At the r²SCAN with HSE06 band edges level, an Alᵢ center in brownmillerite-type Ca₂Al₂O₅ (remark: further charges may be stable) shows a (+/3+) level relative to the valence band maximum of 3.81 eV and a (+/3+) level's depth below the conduction band minimum of 1.49 eV.

According to hybrid DFT (HSE06), a Nᵢ center in Al₃O₃N (R3̄m, rhombohedral) (remark: further charges may be stable) has a (2+/3+) level relative to the valence band maximum of 0.20 eV, a (2+/3+) level's depth below the conduction band minimum of 5.65 eV, a (+/2+) level relative to the valence band maximum of 1.00 eV, a (+/2+) level's depth below the conduction band minimum of 4.86 eV, a (0/+) level relative to the valence band maximum of 2.46 eV and a donor ionization energy (0/+) of 3.39 eV.

According to hybrid DFT (HSE06), a Vac_{K} center in K₂UO₄ (I4/mmm, tetragonal) has a (−/+) level relative to the valence band maximum of 0.67 eV and a (−/+) level's depth below the conduction band minimum of 3.24 eV.

According to r²SCAN with HSE06 band edges, a Sn_{Ta} center in Ta₃N₅ (Cmcm, orthorhombic) (Wyckoff site 8f, x = 0, y = 0.13, z = 0.56) has a (−/3+) level relative to the valence band maximum of 0.43 eV and a (−/3+) level's depth below the conduction band minimum of 1.80 eV.